Within PBEsol ΔSCF on HSE06 geometries, a Si atom (bonded to 1 F at 1.60 Å and 3 Si at 2.34 to 2.40 Å; bonded to the added F; 1.4 Å into the Si from the interface) at a Si dangling bond (backed by three Si) with added F (charge 0; 0.6 Å into the Si from the interface) in a stack of nitrided SiO2 film on the Si(001) substrate (remark: atoms' shifts narrowly missed their lab check; one small model of the interface; the frozen core made Si's shifts 12% too large in test molecules) is found to have a core-level Si 2p binding-energy shift (relative to the same atom without the defect) of 0.91 eV, an initial-state part of the Si 2p shift (relative to the same atom without the defect) of 0.78 eV and a final-state (screening) part of the Si 2p shift (relative to the same atom without the defect) of 0.13 eV. Within HSEsol, a Li–O defect pair (Li_{Ga}–O_{N}) in gallium nitride (most stable configuration of each charge state) (remark: not checked against measurements) is found to have a lowest principal value of the elastic dipole (positive if it expands the crystal) (charge 0) of -1.1 eV, a middle principal value of the elastic dipole (positive if it expands the crystal) (charge 0) of 3.2 eV and a highest principal value of the elastic dipole (positive if it expands the crystal) (charge 0) of 3.8 eV.